[r2SCAN meta-GGA] VCoNi (space group Cmcm): mean Bader basin volume (V) = 9.4 Å³, mean Bader basin volume (Co) = 12.7 Å³, mean Bader basin volume (Ni) = 11.9 Å³
[r2SCAN meta-GGA] LaMgAg2 (space group Amm2): mean Bader basin volume (Mg) = 10.8 Å³, mean Bader basin volume (La) = 24.7 Å³, mean Bader basin volume (Ag) = 31.9 Å³
[r²SCAN+U] CaMg30TiO32 (space group P4/mmm): mean Bader basin volume (Ca) = 9.8 Å³, mean Bader basin volume (Mg) = 4.5 Å³, mean Bader basin volume (Ti) = 9.6 Å³, mean Bader basin volume (O) = 14.2 Å³
[r2SCAN meta-GGA] YSc5Pd6 (space group Cmmm): mean Bader basin volume (Y) = 14.7 Å³, mean Bader basin volume (Sc) = 11.1 Å³, mean Bader basin volume (Pd) = 25.3 Å³
[r²SCAN+U] RbFe3P3O8F6 (space group C2/c): mean Bader basin volume (Rb) = 25.8 Å³, mean Bader basin volume (Fe) = 9.9 Å³, mean Bader basin volume (P) = 2.9 Å³, mean Bader basin volume (O) = 16.4 Å³, mean Bader basin volume (F) = 15.4 Å³
[r2SCAN meta-GGA] CsLiGa2H8 (space group R-3): mean Bader basin volume (Cs) = 39.0 Å³, mean Bader basin volume (Li) = 4.0 Å³, mean Bader basin volume (Ga) = 16.7 Å³, mean Bader basin volume (H) = 13.2 Å³
[r²SCAN+rVV10] PdSiTe4 (space group Cmc21): mean Bader basin volume (Pd) = 19.1 Å³, mean Bader basin volume (Si) = 16.6 Å³, mean Bader basin volume (Te) = 33.2 Å³
[r2SCAN meta-GGA] CaLaMg2Au4 (space group R-3m): mean Bader basin volume (Ca) = 13.8 Å³, mean Bader basin volume (La) = 22.5 Å³, mean Bader basin volume (Mg) = 7.2 Å³, mean Bader basin volume (Au) = 32.6 Å³
[r²SCAN+rVV10] CaBi2Se4 (space group Cmcm): mean Bader basin volume (Ca) = 14.9 Å³, mean Bader basin volume (Bi) = 23.3 Å³, mean Bader basin volume (Se) = 33.8 Å³
[r2SCAN meta-GGA] IrPtGe6S2 (space group P-1): mean Bader basin volume (Ir) = 22.2 Å³, mean Bader basin volume (Pt) = 22.6 Å³, mean Bader basin volume (Ge) = 17.1 Å³, mean Bader basin volume (S) = 22.7 Å³
[r2SCAN meta-GGA] perovskite cesium calcium hydride (space group Pm-3m): mean Bader basin volume (Cs) = 36.5 Å³, mean Bader basin volume (Ca) = 14.7 Å³, mean Bader basin volume (H) = 15.5 Å³
[r²SCAN+U] TlCr2HfO8 (space group P2/c): mean Bader basin volume (Tl) = 30.1 Å³, mean Bader basin volume (Cr) = 7.6 Å³, mean Bader basin volume (Hf) = 10.1 Å³, mean Bader basin volume (O) = 17.4 Å³
[r2SCAN meta-GGA] double perovskite Sr2YIrO6 (space group P21/c): mean Bader basin volume (Sr) = 16.5 Å³, mean Bader basin volume (Y) = 11.8 Å³, mean Bader basin volume (Ir) = 11.1 Å³, mean Bader basin volume (O) = 13.6 Å³
[r2SCAN meta-GGA] SrPd6Ge4 (space group P-6m2): mean Bader basin volume (Sr) = 17.2 Å³, mean Bader basin volume (Pd) = 17.7 Å³, mean Bader basin volume (Ge) = 15.4 Å³
[r2SCAN meta-GGA] Ba7Tl3O2 (space group Cmmm): mean Bader basin volume (Ba) = 30.2 Å³, mean Bader basin volume (Tl) = 51.7 Å³, mean Bader basin volume (O) = 16.6 Å³
[r2SCAN meta-GGA] Cr2Co3Zn (space group P4/mmm): mean Bader basin volume (Cr) = 9.9 Å³, mean Bader basin volume (Co) = 12.2 Å³, mean Bader basin volume (Zn) = 11.8 Å³